Computed values

| compound | system | theory | remark | result |
|---|---|---|---|---|
| the reaction CH3C(CH)OH* → CH3C(C)OH* + H* on Ir(111) | - | r²SCAN+rVV10//rev-vdW-DF2 | the same calculation in rev-vdW-DF2 missed its lab check | activation barrier relative to the adsorbed reactant 0.11 eV |
| the reaction Rh(CH3)(CO)2* → Rh(CO)2* + CH3* on Rh(111) | - | r²SCAN+rVV10//rev-vdW-DF2 | the same calculation in rev-vdW-DF2 missed its lab check; the slab's lower magnetic state isn't used | activation barrier relative to the adsorbed reactant 0.26 eV |
| the reaction CH2NC(CH3)NC* → CH3CNCH2* + CN* on Ni-terminated δ-Ni2Si(100) (axes b < a < c) | - | optB88-vdW//rev-vdW-DF2 | the same calculation in rev-vdW-DF2 missed its lab check | activation barrier relative to the adsorbed reactant 0.65 eV |
| elementary step cyclo[CCCH(O)CHCH]* → cyclo[CCCCH(O)CH]* + H* on the Ru(101̄5) surface | - | RPBE//rev-vdW-DF2 | - | activation barrier relative to the adsorbed reactant 0.82 eV |
| the reaction CH* → C* + H* on Mo(110) precovered with 10.7 O per nm² | 1.12 nm² cell | r²SCAN+rVV10//rev-vdW-DF2 | the same calculation in rev-vdW-DF2 missed its lab check on clean surfaces' barriers; the layer has a lower arrangement that the search missed; the layer rearranges into a higher form than its reference, and a lower one may exist | activation barrier relative to the adsorbed reactant 1.02 eV; transition-state energy relative to that on the clean surface, both referenced to the gas phase 0.35 eV |
| decomposition of adsorbed CCN to adsorbed CN and adsorbed atomic carbon on Si-terminated CoSi₂(111) | - | r²SCAN+rVV10//rev-vdW-DF2 | the same calculation in rev-vdW-DF2 missed its lab check | activation barrier relative to the adsorbed reactant 1.04 eV |
| loss of a C atom from CNH₂* to the W(110) surface, leaving NH₂* + C* | - | rev-vdW-DF2 | this method missed its lab check | activation barrier relative to the adsorbed reactant 0.94 eV |
| *SiHI₃ → *SiHI₂ + *I on the Co/Si-terminated CoSi(100) facet | - | r²SCAN+rVV10//rev-vdW-DF2 | the same calculation in rev-vdW-DF2 missed its lab check; an adsorbate has partly split; the barrier may be too low, as DFT didn't follow the whole path; it probably has a faster way to split; the slab's lower magnetic state isn't used | activation barrier relative to the adsorbed reactant 0.27 eV |
| elementary step NbCl₃* + * → NbCl₂* + Cl* on NbSi₂(101̄2) with Si termination | - | rev-vdW-DF2 | this method missed its lab check; the surface itself rearranges | activation barrier relative to the adsorbed reactant 0.46 eV |
| reaction SiH3Cl* → SiH3* + Cl* on Si-terminated NiSi2(111) precovered with 3.3 (EtCp) per nm² | 1.54 nm² surface supercell | RPBE//rev-vdW-DF2 | the layer has a lower arrangement that the search missed; the barrier may be too high, as the path starts above the reactants' lowest state; the surface itself rearranges; the search may have missed a lower arrangement of the layer; the reactant is unbound in this method, so this means little | activation barrier relative to the adsorbed reactant 1.88 eV |
| reaction Al(CH3CH(CH2)CH3)(EtCp)* → Al(CH3CH(CH2)CH3)* + (EtCp)* on Al/Co-terminated CoAl(110) | - | optB88-vdW//rev-vdW-DF2 | the same calculation in rev-vdW-DF2 missed its lab check; the program warned about an electronic state | activation barrier relative to the adsorbed reactant 0.44 eV |
| splitting of Ta(CH₃)₃Cl* into Ta(CH₃)₂Cl* and CH₃* on the Al₃Ta(110) surface with aluminum as the outermost layer | - | r²SCAN+rVV10//rev-vdW-DF2 | the same calculation in rev-vdW-DF2 missed its lab check | activation barrier relative to the adsorbed reactant 0.72 eV |